DFT results

InGaAsSb (P3m1) by LDA -> theoretical band gap 0.0 eV
pyrite-type SiN2, +1% uniaxial strain along [111] by N12 -> theoretical band gap 5.3 eV
In2Al2P3Bi (Amm2) by HSE06 -> theoretical band gap 0.7 eV
Ga4PN2Sb (Pm) by HISS -> theoretical band gap 0.0 eV
SrNbNiAs2 (I-4m2) by HSE06 -> theoretical band gap 0.0 eV
Pt2Au (I4/mmm), on the lattice of Pt2Pd by PBEsol -> theoretical band gap 0.0 eV
Al4NP3 (Amm2) by MS2 (remark: doubtful: the gap is so narrow that the bands may be crossed or inverted) -> theoretical band gap 0.1 eV
V8Au (I4/mmm), +2% biaxial strain in the (001) plane, other dimensions held by r²SCAN -> theoretical band gap 0.0 eV
OsGaIn (I4mm) by HSE03 -> theoretical band gap 0.0 eV
Y2ScRh3Ni3In3 (Imm2) by HSE06 -> theoretical band gap 0.0 eV
Al6P5As (P-4m2), +1.6% uniaxial strain along [001] by SOGGA11 -> theoretical band gap 0.9 eV
TiIrRhIn (I-4m2), -1% biaxial strain in the (001) plane by HSE06 -> theoretical band gap 0.0 eV
L1₂-ordered Pd3Ag, -1.5% biaxial strain in the (001) plane by LAK -> theoretical band gap 0.0 eV
GeSi7 (Cm), -2.4% biaxial strain in the (001) plane by GW (G0W0 from r²SCAN) -> theoretical band gap 0.9 eV
ordered Al0.5Ga0.5SbO4 (P2), +1% biaxial strain in the (001) plane by r²SCAN-L -> theoretical band gap 2.1 eV
ordered CuBS1.5Se0.5 (C2), +1% biaxial strain in the (001) plane by PBEsol -> theoretical band gap 1.5 eV
Sc4InB2S (P-6m2) by HSE06 -> theoretical band gap 0.0 eV
ordered Hf0.5Zr0.5GeO4 (I-4m2) by DSH -> theoretical band gap 7.7 eV
NbSe2H (R3m) by HSE06+D3 -> theoretical band gap 2.0 eV
Co3Ni5 (P2/m) by LDA -> theoretical band gap 0.0 eV
Cs2Ca2AsBi (P4mm) by DD-r²SCANH -> theoretical band gap 2.2 eV
Ti4V2C3 (P31m) by mBEEF -> theoretical band gap 0.0 eV
ordered BeS0.5Se0.5 (P-4m2), +2% biaxial strain in the (100) plane by HSE06 -> theoretical band gap 3.3 eV
Fr2AgAsCl6 (Fm-3m), +2.4% biaxial strain in the (001) plane, other dimensions held by DD-RSH-CAM -> theoretical band gap 3.1 eV
CaSn2N2 (R-3m) by r²SCAN+D3(BJ) -> theoretical band gap 1.4 eV
In2ScAlO6 (R-3) by HSE06 -> theoretical band gap 4.0 eV
ordered In0.2Al0.8Sb (I-4) by HSEsol -> theoretical band gap 1.7 eV
MgSO4 (I-4), +1% uniaxial strain along [001] by B1WC -> theoretical band gap 7.4 eV
TaWV2S8 (Pmm2) by HSE06+D3(BJ) -> theoretical band gap 0.0 eV
ordered Ga2CS0.5Se0.5 (I-4), on the lattice of Al4C2SSe by AM05 -> theoretical band gap 1.4 eV
TiPTe (Immm), on the lattice of TiPSe by WC -> theoretical band gap 0.0 eV
Sc2FeCuCo4C2 (I4/mmm), at 8 GPa by HSE06 -> theoretical band gap 0.0 eV